Simulation summary

Pd3Ni (space group C2/c) by MACE-MPA-0 (machine-learned potential) => shear modulus (Hill average) 56.74 GPa, Young's modulus (Hill average) 152.2 GPa, Poisson's ratio (Hill average) 0.341, longitudinal speed of sound in a polycrystal 4.649 km/s, transverse speed of sound in a polycrystal 2.283 km/s, elastic Debye temperature 313.6 K